{"compound": "O16Sc7Sr4Y", "space_group": "Pm", "method": "GGA-PBEsol", "volume [Å³/atom]": 12.5}